Simulation summary

a substrate-free ZrO2 film with a thickness of 6 cation layers, cut parallel to the (010) plane of the polar Pca21 crystal (polar c axis, bare surfaces) was studied in r²SCAN+rVV10 (remark: not checked against measurements), where its surface excess stress parallel to the cell edge of length 5.08 Å (positive values indicate tension) equals -2.15 N/m, its surface stress component perpendicular to the 5.08 Å axis (positive in tension) equals 1.10 N/m and its magnitude of the surface shear stress along the 5.08 Å cell edge equals 0.01 N/m.
Within r²SCAN+rVV10, wurtzite Al0.67Sc0.33N doped with 8.33% Ga on the cation sites ((0001) film, biaxial strain ε = +3%, one quasi-random cation arrangement in an Al28Sc16Ga4N48 cell) is found to have a V per cation of 23.54 Å^3, a c/a of 1.428, a mean u parameter of 0.4148 and a σin-plane, mean (+ tensile, − compressive) of 7.4 GPa.
Within B3LYP-D4/C-PCM, the first intermediate in Si–O bond rupture by aqueous HF2⁻ attack on a Si(OSiH3)3–OSiH3 cluster representing SiO2 (3 further explicit waters, etchant at 1 mol/L, associative path; at this point: adduct) is found to have a length of the Si–O bond to the leaving group of 1.764 Å, an interatomic distance between Si and F in the new bond of 1.748 Å and a ∠(new bond, bond to LG) of 179 degrees.
An ordered monolayer of the amine C4H11N (R-NH2 → RNH2*, R = butyl) on Cu(100) (clean surface) (coverage 5.26 molecules nm⁻², 2 per surface cell) was studied in r²SCAN+rVV10 on rev-vdW-DF2 geometries (remark: this kind of calculation missed its lab check; such changes were mostly too negative), where its work function shift relative to the uncoated surface equals -3.03 eV.
Within transition-state theory on ωB97M-V//r²SCAN+rVV10, the reaction O-H* + SiMe2(tBu)(NMe2) → O-SiMe2(tBu)* + HNMe2 (SiMe2(tBu)(NMe2) = (tert-butyl)(dimethylamino)dimethylsilane) on amorphous Al2O3 with 7.2 OH per nm² (1.11 nm² cell, gas at 10 Pa) (remark: r2SCAN+rVV10 missed its lab check on sticking probabilities; one patch of a glass that a learned potential made; the saddle may be that of another motion; the slab has a lower form) is found to have a log10 of the net rate per site in s⁻¹ at 150 °C, ignoring competing reactions of -6.9, a log10 of the net rate per site in s⁻¹ at 250 °C, ignoring competing reactions of -6.3, a log10 of the net rate per site in s⁻¹ at 350 °C, ignoring competing reactions of -5.9 and a log10 of the net rate per site in s⁻¹ at 450 °C, ignoring competing reactions of -5.7.
an additional C atom in a-Ta4N5 (not ZPE-corrected, mean across cells) was studied in PBEsol on rescaled r²SCAN geometries (remark: not checked against measurements; the glass itself settled at a site, which makes this unsure; for H in metallic glasses such barriers are mostly above the measured ones; a learned potential made the glass), where its diffusion activation energy equals 3.11 eV.
Within optB88-vdW//rev-vdW-DF2, the reaction Al(CH3CH(CH2)CH3)2(N(CH3)2)* → Al(CH3CH(CH2)CH3)2* + N(CH3)2* on Al-terminated Al3Ti(110) (remark: this method puts whole depositions too far uphill) is found to have a reaction energy at infinite separation of the adsorbed species of 0.01 eV.
Within RPBE//rev-vdW-DF2, the reaction SiH3CH3* → SiH2CH3* + H* on Si-terminated tetragonal MoSi2(112) (remark: the reactant is unbound in this method, so this means little) is found to have an Ea from the adsorbed reactant of 0.51 eV.
Within optB88-vdW//PBE0-D3(BJ), the gas-phase reaction BH2OH → BH2O + H (remark: not checked against measurements) is found to have a molar enthalpy of reaction at 298 K of 389.3 kJ/mol.
Within DFT-HSE06, a complex of interstitial hydrogen and interstitial hydrogen in ordered Hf0.5Zr0.5O2 [#7] (ordered alloy, lowest-energy configuration for each charge state) (remark: not checked against measurements) is found to have a lowest principal elastic dipole moment at charge -2 and EF = Ev (positive sign: defect expands the lattice) of -2.9 eV, an intermediate principal value of the elastic dipole tensor (positive = expansive) for charge state -2, Fermi level at the VBM of 9.8 eV and a P1 in the -2 charge state for EF = Ev (elastic dipole principal values ordered P1 ≥ P2 ≥ P3, positive for dilatation of the crystal) of 18.1 eV.
Within r²SCAN with semicore states, an O atom (bonded to 2 In and 1 Ga at 1.81 to 2.20 Å) in a-In–Ga–Zn–O with cation ratio In:Ga:Zn = 4:1:1 (pristine, quenched model 3) (remark: such values missed their lab check; a learned potential made the glass) is found to have a ¹⁷O C_Q of -3.55 MHz.
the aqueous oxidation of the Si-Ge bond of SiH2(GeH3)-GeH3 (a cluster model of SiGe) by ClO⁻ (3 further explicit waters, etchant at 1 mol/L, an alternative to the lowest path found, one-step oxidation) was studied in ωB97M-V/C-PCM//B3LYP-D4 (remark: this method missed its lab check; ωB97M-V's barriers for Ge and SiGe are far above those from measured etch rates), where its Gibbs free energy barrier at 25 °C (largest rise from the reactants or any preceding minimum) equals 61.6 kJ/mol.